First-principles data

Cu/Cu(111), single adatom at a B-type step with alternating Cu and Al edge atoms by transition-state theory on PBEsol with r²SCAN+rVV10's prefactor (remark: the same calculation in r2SCAN+rVV10 missed its lab check on barriers; the added element's arrangement is assumed) -> rate constant k(25 °C) per path for descent of the step by hopping 19000 s⁻¹, rate constant k(100 °C) per path for descent of the step by hopping 790000 s⁻¹, rate constant k(250 °C) per path for descent of the step by hopping 5.6e+07 s⁻¹, rate constant k(400 °C) per path for descent of the step by hopping 5.9e+08 s⁻¹
Rh/Rh(111), single adatom at a B-type step with alternating Rh and Ta edge atoms by transition-state theory on PBEsol (remark: the same calculation in r2SCAN+rVV10 missed its lab check on barriers; the added element's arrangement is assumed) -> rate constant k(25 °C) per path for descent of the step by hopping 2700 s⁻¹, rate constant k(100 °C) per path for descent of the step by hopping 160000 s⁻¹, rate constant k(250 °C) per path for descent of the step by hopping 1.7e+07 s⁻¹, rate constant k(400 °C) per path for descent of the step by hopping 2.3e+08 s⁻¹